Computed values

Task: estimate the HSE06+D4 result for CuInPI (space group R3m, #160).
Answer: calculated band gap 1.64 eV

Task: estimate the PBEsol result for a film with its surfaces parallel to the (100) planes of Y2Ni2Ge (slab thickness of about 8 Å, indexed in the ordered cell, Ni atoms nearest the surface replaced with Co).
Answer: calculated band gap 0.00 eV